With r2SCAN+rVV10, we obtain for cubic GaTh4Se3 (space group Pm-3m) an optical absorption per unit volume of a small spherical particle in water between 400 and 700 nm of 26 μm²/μm³ and an optical absorption per unit volume of a small spherical particle in water between 700 and 1350 nm of 8.1 μm²/μm³.
With r2SCAN, we obtain for Nb4AlC2S (space group P-6m2) an optical absorption per unit volume of a small spherical particle in water between 400 and 700 nm of 15 μm²/μm³ and an optical absorption per unit volume of a small spherical particle in water between 700 and 1350 nm of 5.2 μm²/μm³.
Calculations on Rh4PtGa (space group Cmmm) with r2SCAN yield an optical absorption per unit volume of a small spherical particle in water between 400 and 700 nm of 11 μm²/μm³ and an optical absorption per unit volume of a small spherical particle in water between 700 and 1350 nm of 2.2 μm²/μm³.
Calculations on tetragonal Pt2AgZn3 (space group P4/mmm) with r2SCAN yield an optical absorption per unit volume of a small spherical particle in water between 400 and 700 nm of 23 μm²/μm³ and an optical absorption per unit volume of a small spherical particle in water between 700 and 1350 nm of 4.3 μm²/μm³.
With r2SCAN, we obtain for Ba2IrPdZn6 (space group Fm-3m) an optical absorption per unit volume of a small spherical particle in water between 400 and 700 nm of 11 μm²/μm³ and an optical absorption per unit volume of a small spherical particle in water between 700 and 1350 nm of 10 μm²/μm³.
Calculations on cubic ordered W0.5Mo0.5Cr (space group Fm-3m) with r2SCAN yield an optical absorption per unit volume of a small spherical particle in water between 400 and 700 nm of 8.2 μm²/μm³ and an optical absorption per unit volume of a small spherical particle in water between 700 and 1350 nm of 3.3 μm²/μm³.
Calculations on monoclinic Sc8C5 (space group C2/m) with r2SCAN yield an optical absorption per unit volume of a small spherical particle in water between 400 and 700 nm of 16 μm²/μm³ and an optical absorption per unit volume of a small spherical particle in water between 700 and 1350 nm of 4.6 μm²/μm³.
With r2SCAN, we obtain for Ce2Ni2In (space group P4/mbm) an optical absorption per unit volume of a small spherical particle in water between 400 and 700 nm of 13 μm²/μm³ and an optical absorption per unit volume of a small spherical particle in water between 700 and 1350 nm of 4.7 μm²/μm³.